1. amorphous InGaZnO$_{4}$ (a-InGaZnO$_{4}$), Ga atom (bonded to 5 O at 1.86 to 2.17 Å), defect-free, quenched sample 8: HSE06 on r²SCAN geometries (remark: such values missed their lab check; a learned potential made the glass) quadrupole coupling C_Q of ⁷¹Ga -22.7 MHz